According to r2SCAN, an O atom (bonded to 1 In, 2 Ga and 1 Zn; 3.75 Å from the defect) at interstitial H (charge -1; as a hydroxyl; nearest metals Ga at 2.3 Å, Ga at 2.4 Å, Zn at 2.4 Å, In at 2.6 Å and Zn at 2.7 Å) in amorphous InGaZnO₄ (remark: such values missed their lab check; a learned potential made the glass; it may ionize in a larger cell; metals trap two of the electrons, and in HSE06 such forms are almost never as stable as charge +1; includes a lasting rearrangement of the glass) has an electric quadrupole coupling constant C_Q of the O-17 nucleus of 3.94 MHz and an electric field gradient asymmetry parameter of 0.86.